{"formula": "SiFCH₃ adsorbed on the Co/Si termination of CoSi₂(110)", "xc": "rev-vdW-DF2", "shortest bond from adsorbate Si to surface Co [Å]": 2.22, "shortest bond from adsorbate Si to surface Si [Å]": 2.40, "C-H bond length within the adsorbate [Å]": 1.10, "C-Si bond length within the adsorbate [Å]": 1.87, "Si-F bond length within the adsorbate [Å]": 1.63}